| formula | case | method | remark | result |
|---|---|---|---|---|
| the reaction AlHCl2* → AlCl2* + H* on Al/Sc-terminated Al3Sc(111) | - | harmonic transition-state theory on r²SCAN+rVV10//rev-vdW-DF2 | the same calculation in rev-vdW-DF2 missed its lab check on barriers | log10 of the forward rate coefficient in s⁻¹ at 200 °C 13.0; log10 of the forward rate coefficient in s⁻¹ at 300 °C 13.1; log10 of the forward rate coefficient in s⁻¹ at 400 °C 13.1; log10 of the reverse reaction rate per site in s⁻¹ at unit coverages and 300 °C 8.7; log10 of the reaction probability per gas-surface collision at 300 °C 0.0 |
| reaction Mo(N(CH3)2)2* + H* → Mo(N(CH3)2)* + HN(CH3)2* on Si-terminated tetragonal MoSi2(112) | - | harmonic transition-state theory on RPBE//rev-vdW-DF2 | - | base-10 logarithm of the per-site forward rate constant in s⁻¹ at 200 °C and unit coverages -6.2; base-10 logarithm of the per-site forward rate constant in s⁻¹ at 300 °C and unit coverages -2.9; base-10 logarithm of the per-site forward rate constant in s⁻¹ at 400 °C and unit coverages -0.5; log10 of the reverse reaction rate per site in s⁻¹ at unit coverages and 300 °C 1.8 |
| decomposition of adsorbed Co(PF$_{3}$)$_{4}$ to adsorbed Co(PF$_{3}$)$_{3}$ and adsorbed PF$_{3}$ on Al/Co-terminated CoAl(110) | - | harmonic transition-state theory on r²SCAN+rVV10//rev-vdW-DF2 | the same calculation in rev-vdW-DF2 missed its lab check on barriers; the energy of spin polarization is rev-vdW-DF2's; the slab's lower magnetic state isn't used | log10 of the forward rate coefficient in s⁻¹ at 200 °C 9.3; log10 of the forward rate coefficient in s⁻¹ at 300 °C 10.0; log10 of the forward rate coefficient in s⁻¹ at 400 °C 10.5; log10 of the reverse reaction rate per site in s⁻¹ at unit coverages and 300 °C -4.4 |
| conversion of Al(CH$_{3}$CH(CH$_{2}$)CH$_{3}$)Cl$_{2}$(ad) to Al(CH$_{3}$CH(CH$_{2}$)CH$_{3}$)Cl(ad) + Cl(ad) on the mixed Al/Ir termination of IrAl(110) | - | harmonic transition-state theory on r²SCAN+rVV10//rev-vdW-DF2 | the same calculation in rev-vdW-DF2 missed its lab check on barriers; the saddle has no imaginary mode on a rigid slab | log10 of the forward rate coefficient in s⁻¹ at 200 °C 10.6; log10 of the forward rate coefficient in s⁻¹ at 300 °C 11.0; log10 of the forward rate coefficient in s⁻¹ at 400 °C 11.3; log10 of the reverse reaction rate per site in s⁻¹ at unit coverages and 300 °C 11.4; log10 of the reaction probability per gas-surface collision at 300 °C 0.0 |
| SiHCH$_{3}$(a) → CH$_{3}$(a) + SiH(a) on the (110) face of CsCl-prototype RuSi terminated by both Ru and Si | - | harmonic transition-state theory on RPBE//rev-vdW-DF2 | - | log10 of the forward rate coefficient in s⁻¹ at 200 °C 0.4; log10 of the forward rate coefficient in s⁻¹ at 300 °C 2.5; log10 of the forward rate coefficient in s⁻¹ at 400 °C 4.0; log10 of the reverse reaction rate per site in s⁻¹ at unit coverages and 300 °C 10.6 |
| reaction Co(iPr-amd)2* → Co(iPr-amd)* + iPr-amd* on Co/Si-terminated CoSi(100) | iPr-amd: N,N'-diisopropylacetamidinate | harmonic transition-state theory on optB88-vdW//rev-vdW-DF2 | the same calculation in rev-vdW-DF2 missed its lab check on barriers; close to its periodic image, so may depend on the cell's size; the barrier may be far too high, as the path may not begin at the reactant's lowest pose; only an estimate, as no saddle converged | log10 of the forward rate coefficient in s⁻¹ at 200 °C -1.0; log10 of the forward rate coefficient in s⁻¹ at 300 °C 1.4; log10 of the forward rate coefficient in s⁻¹ at 400 °C 3.1 |
| decomposition of adsorbed SiH$_{3}$CH$_{2}$CHCH$_{2}$ to adsorbed CH$_{2}$CHCH$_{2}$ and adsorbed SiH$_{3}$ on Ni/Si-terminated NiSi(111) | - | harmonic transition-state theory on optB88-vdW//rev-vdW-DF2 | the same calculation in rev-vdW-DF2 missed its lab check on barriers; a much lower path may exist | log10 of the forward rate coefficient in s⁻¹ at 200 °C -2.9; log10 of the forward rate coefficient in s⁻¹ at 300 °C 0.0; log10 of the forward rate coefficient in s⁻¹ at 400 °C 2.0; log10 of the reverse reaction rate per site in s⁻¹ at unit coverages and 300 °C -8.6; log10 of the reaction probability per gas-surface collision at 300 °C -3.6 |
| TiCl$_{3}$* ⟶ TiCl$_{2}$* + Cl* at the Al-terminated (110) facet of γ-phase TiAl | - | harmonic transition-state theory on RPBE//rev-vdW-DF2 | may include the slab's own magnetism | log10 of the forward rate coefficient in s⁻¹ at 200 °C 9.2; log10 of the forward rate coefficient in s⁻¹ at 300 °C 9.8; log10 of the forward rate coefficient in s⁻¹ at 400 °C 10.3; log10 of the reverse reaction rate per site in s⁻¹ at unit coverages and 300 °C 11.5 |
| splitting of chemisorbed SiH$_{3}$Cl into adsorbed SiH$_{2}$Cl and a hydrogen adatom on Si-terminated Mo$_{5}$Si$_{3}$(110) | - | harmonic transition-state theory on rev-vdW-DF2 | this method missed its lab check on barriers; the barrier may be too low, as DFT didn't follow the whole path; it probably has a faster way to split | log10 of the forward rate coefficient in s⁻¹ at 200 °C 12.7; log10 of the forward rate coefficient in s⁻¹ at 300 °C 12.7; log10 of the forward rate coefficient in s⁻¹ at 400 °C 12.7; log10 of the reverse reaction rate per site in s⁻¹ at unit coverages and 300 °C 6.4; log10 of the reaction probability per gas-surface collision at 300 °C 0.0 |
| Ta(CH$_{3}$)$_{3}$Cl + AlH(CH$_{3}$)$_{2}$Cl → Ta(CH$_{3}$)$_{4}$Cl + AlH(CH$_{3}$)Cl reaction with all species adsorbed on Al-terminated Al$_{3}$Ta(110) | - | harmonic transition-state theory on r²SCAN+rVV10//rev-vdW-DF2 | the same calculation in rev-vdW-DF2 missed its lab check on barriers; close to its periodic image, so may depend on the cell's size | base-10 logarithm of the per-site forward rate constant in s⁻¹ at 200 °C and unit coverages -10.5; base-10 logarithm of the per-site forward rate constant in s⁻¹ at 300 °C and unit coverages -6.7; base-10 logarithm of the per-site forward rate constant in s⁻¹ at 400 °C and unit coverages -4.1; log10 of the reverse reaction rate per site in s⁻¹ at unit coverages and 300 °C -0.6 |
| loss of O from cyclo[CH(O)CHCHCHCHCH](a) to yield C$_{6}$H$_{6}$(a) + O(a) on Ir(111) | - | harmonic transition-state theory on RPBE//rev-vdW-DF2 | - | log10 of the forward rate coefficient in s⁻¹ at 200 °C -1.0; log10 of the forward rate coefficient in s⁻¹ at 300 °C 1.5; log10 of the forward rate coefficient in s⁻¹ at 400 °C 3.3; log10 of the reverse reaction rate per site in s⁻¹ at unit coverages and 300 °C -2.8 |
| breakup of surface-bound C$_{2}$H$_{2}$ into surface-bound CHC and H fragments on (021)-oriented, Si-terminated C49 TiSi$_{2}$ (crystal axes chosen so that a < c < b) | - | harmonic transition-state theory on optB88-vdW//rev-vdW-DF2 | the same calculation in rev-vdW-DF2 missed its lab check on barriers | log10 of the forward rate coefficient in s⁻¹ at 200 °C 8.8; log10 of the forward rate coefficient in s⁻¹ at 300 °C 9.6; log10 of the forward rate coefficient in s⁻¹ at 400 °C 10.1; log10 of the reverse reaction rate per site in s⁻¹ at unit coverages and 300 °C 9.2; log10 of the reaction probability per gas-surface collision at 300 °C 0.0 |